First-principles data

- gaseous Ti(SiH3)(NMe2)3⁻, doublet, anion of: tris(dimethylamido)(silyl)titanium: ωB97X-D3(BJ) Ti–Si distance 2.665 Å, min. Ti-N distance (centre to ligand) 1.957 Å, longest Ti–N distance from the central atom to a ligand 1.974 Å, minimum N-Ti-N angle 109 degrees, maximum N–Ti–N valence angle 111 degrees, min ∠N-Ti-Si 107 degrees